Calculated properties

r2SCAN gives monoclinic Ba1 Ca1 Se4 Ti1 in P2_1/m a calculated VBM–CBM gap of 2.00 eV. rVV10 predicts that monoclinic C4H7I2NS2 in Cc (at 10 GPa) has a calculated VBM–CBM gap of 2.00 eV.